Crystal; System; Method; Remark; ¹⁷O NMR quadrupolar coupling parameter C_Q [MHz]; Quadrupolar asymmetry parameter ηQ
low-density amorphous InGaZnO₄ (5.53 g/cm³); "O atom (bonded to 1 In and 2 Ga; 2.90 Å from the defect) at an O vacancy (charge +2; the missing O was bonded to 2 In and 1 Ga; nearest metals In at 2.2 Å, Ga at 2.3 Å, In at 2.4 Å, In at 3.3 Å and Ga at 3.6 Å)"; r2SCAN; "such values missed their lab check; a learned potential made the glass"; 5.82; 0.40